rock-salt lead(II) selenide in Fm-3m, (001) face, 15.3 Å film
functional: GGA-PBE
VBM depth below vacuum: 4.34 eV

tungsten disulphide, neutral V(W) defect in a sheet, 36-atom cell
functional: HSE
VBM depth below vacuum: 6.02 eV

chalcopyrite AGS, (110) face, 8.2 Å film
functional: vdW-DF
VBM depth below vacuum: 5.95 eV

ordered Sn0.25Ge0.75 in R3m, (11-20) face, 4.2 Å film, hydrogen-capped
functional: r²SCAN
VBM depth below vacuum: 5.12 eV